Calculated properties

When CsMnFe2Br8 in Cm, monoclinic is calculated with r2SCAN+U+rVV10, the energy above hull is 72 meV/atom and the density is 3.97 g/cm³.